Simulation summary

crystal; symmetry; system; functional; result
Mg2PdSn2; I41/amd; (001) surface, 19.6 Å film; HISS; D(E) averaged from about 0.2 eV below to about 0.2 eV above E_F 0.269 states/eV per atom
monoclinic CuHgO2; C2/m; -; HSE06; net spin moment 0.25 μ_B/atom
cubic TaNb6In; Pm-3; neutral missing Ta atom, 32-atom cell, from the pure elements; r2SCAN; ΔE_f 3.47 eV
cubic Ra2PbTeO6; Fm-3m; (110) facet, 6.2 Å film; PBEsol; surface energy σ 0.52 J/m2